First-principles data

| crystal | space group | system | theory | remark | result |
|---|---|---|---|---|---|
| silicon-doped wurtzite Al0.67Sc0.33N (12.5% of the cation sites) with 4.17% compensating cation vacancies | - | zero stress, single Al24Sc16Si6N48 SQS, homogeneous polarization switching via the nonpolar h-BN-like phase | DFT-PBEsol | not checked against measurements | polarization reversal barrier 87.4 meV per formula unit; reaction energy of polarization switching, E_final − E_initial, without dopant rearrangement -3.2 meV per formula unit; Ps = ΔP/2 along the c axis 108.2 μC/cm2 |
| free-standing α-Al2O3(0001) thin film (corundum, R-3c, 8 cation layers) | - | indices defined for lattice constants 4.8, 4.8, 13.0 Å, nothing adsorbed | one-shot HSE06 on r2SCAN+rVV10 orbitals and geometries | not checked against measurements; the k-mesh can miss a band edge | E_vac − E_VBM averaged over both surfaces 7.49 eV; mean of the top- and bottom-surface EAs 1.19 eV; computed energy band gap (counting any surface states) 6.3 eV |
| SiMe3Cl adsorbed on bare Si(100), with buckled dimers (p(2×2)) | - | molecular adsorbate, areal density 0.85 nm⁻² | ωB97M-V//r2SCAN+rVV10 | the same calculation in r2SCAN+rVV10 missed its lab check; at best metastable, as a reacted form is lower in r2SCAN+rVV10 | energy of adsorption, negative when adsorption is favorable -0.82 eV |
| pristine Ru(0001) | - | full inhibitor layer of 1-hexyne (bound by BuCCH → C6H9* + ½ H2), 6.3 molecules per nm² in a 1.57 nm² surface cell | r2SCAN+rVV10 | - | electron work function 3.33 eV |
| gaseous Si(NH2)(OMe) | - | name: amido(methoxo)silicon | ωB97X-D3(BJ) | - | zero point energy (ZPE) 1.884 eV |
| bare (11-20) face of GaN | - | reaction N2H4(g) → N2H3* + H* (dissociative adsorption; N2H3 goes to the Ga atom and H to the N atom) at two bonded surface atoms (bare Ga and bare N), 1.14 nm² supercell | r2SCAN+rVV10 | - | surface-normal dipole of the simulation cell at the TS minus that of the surface before reaction (positive outwards) 0.07 e Å; change in the cell's outward dipole (with the products adsorbed, from the surface before the step) 0.28 e Å |
| 5-atom Mo cluster on bare C54-TiSi2(001) | - | most stable cluster geometry obtained, surface reaction not included | r2SCAN+rVV10 | this method missed its lab check; rests on an intact structure that is metastable against reacting with the surface; the thin slab distorts; the surface is metastable, as it has a lower form | binding energy per atom relative to isolated adatoms (positive = bound) 0.84 eV; reaction energy for cluster(N) → cluster(N−1) + isolated adatom, all adsorbed 0.78 eV; ΔE per atom relative to bulk metal 1.27 eV; E_bind per atom, free-atom reference (positive = stable) 4.71 eV; energy required to break up into separate 3- and 2-atom clusters on the surface 1.79 eV |
| V4Zn5 | I4/mmm | - | RPBE//rev-vdW-DF2 | not checked against measurements | formation energy per atom 0.0 eV atom⁻¹ |
| Ge(001)-(2×1), bare except at the reaction site | - | reaction C2H5* → H* + C2H4(g) (β-hydride elimination; the group's β H atom goes to a surface Ge atom that is two bonds from its site) at the two atoms of one dimer (Ge-C2H5 and Ge-H), 2.56 nm² surface cell | transition-state theory on RPBE//r2SCAN+rVV10 | not checked against measurements; the products lie above the transition state | lg(k/s⁻¹) at 300 °C -0.8; lg(k/s⁻¹) at 400 °C 1.3; lg(k/s⁻¹) at 500 °C 2.9 |
| InGaZnO4 in a low-density amorphous state at 5.53 g/cm³ | - | In atom (bonded to 5 O; 3.31 Å from the defect) at an O vacancy (charge +2; the missing O was bonded to 1 In and 2 Ga; nearest metals In at 2.1 Å, Ga at 2.6 Å, Ga at 2.6 Å, In at 3.3 Å and Zn at 3.4 Å) | DFT-r2SCAN | such values missed their lab check, which had only other elements; a learned potential made the glass | ¹¹⁵In nuclear quadrupole coupling constant (C_Q) 328 MHz; electric field gradient asymmetry parameter 0.35 |
| amorphous Ta2O5 surface bearing 4.7 OH groups per nm² | - | reaction O-H* + Ru(tmm)(CO)3 → O-Ru(CO)3(tmm·H)* (Ru(tmm)(CO)3 = tricarbonyl(trimethylenemethane)ruthenium) at a full inhibitor layer of (dimethylamino)trimethylsilane (bound by SiMe3(NMe2) + H* → SiC3H9* + C2H7N; 3.9 per nm²), less one molecule per cell,, 1.27 nm² supercell, gas pressure 10 Pa | transition-state theory on rev-vdW-DF2//r2SCAN+rVV10 | not checked against measurements; one patch of a glass that a learned potential made; the product can fall back, so it assumes a further step that takes 1 s; the slab has a lower form; with estimated vibrations | log10(net TOF / s⁻¹) at 150 °C, without competing reactions -24.0; log10(net TOF / s⁻¹) at 250 °C, without competing reactions -22.1; log10(net TOF / s⁻¹) at 350 °C, without competing reactions -20.9 |
| decomposition of chemisorbed or physisorbed Al(C2H5)3Br to surface-bound Al(C2H5)3 and Br on Al/Sc-terminated Al3Sc(111) | - | - | harmonic transition-state theory on r2SCAN+rVV10//rev-vdW-DF2 | the same calculation in rev-vdW-DF2 missed its lab check on barriers; no saddle was found on the path | base-10 logarithm of the forward reaction rate constant in s⁻¹ at 200 °C 12.4; base-10 logarithm of the forward reaction rate constant in s⁻¹ at 300 °C 12.5; base-10 logarithm of the forward reaction rate constant in s⁻¹ at 400 °C 12.6; log10 kb (s⁻¹ per site, unit coverages) at 300 °C 8.9 |
| gas-phase reaction [ScPh3]2 → 2 ScPh3 | - | - | a collision-limit estimate on PBE0-D3(BJ) | not checked against measurements | log₁₀ of the upper-bound high-pressure-limit rate coefficient in s⁻¹ at 200 °C -9.1; log₁₀ of the upper-bound high-pressure-limit rate coefficient in s⁻¹ at 300 °C -3.9; log₁₀ of the upper-bound high-pressure-limit rate coefficient in s⁻¹ at 400 °C -0.2 |
| low-k organosilicate glass (SiCOH) with a 2:3 CH3:Si ratio (Si27C18O45H54 supercell) | - | one CH4 molecule, at the migration bottleneck of one glass model, centred 1.4 Å from the nearest atom before gas insertion, tightest contact 2.01 Å from guest H to host H | rev-vdW-DF2 on r2SCAN+rVV10 geometries | not checked against measurements; the glass is a bond-switching model; what the saddle joins is unconfirmed; the barrier is only a lower bound for its path; one of the path's saddles is unconfirmed, so the barrier may be too low; a lower path may be missing | Ea for permeation (highest transition state on the easiest route through the glass vs. the free gas) 0.53 eV; percolation barrier for diffusion through the glass, measured from the deepest site 0.77 eV |
| monoclinic ZrO2 | P21/c | Cu migration by the interstitial mechanism, path: the lowest for long-range travel, charge +2 | DFT-HSE06 | not checked against measurements | migration energy 3.14 eV |
| gas-phase dissociation MgCl(SMe) → MgCl + SMe | - | - | CCSD(T)//ωB97X-D3(BJ) | not checked against measurements | BDE(0 K) 3.20 eV |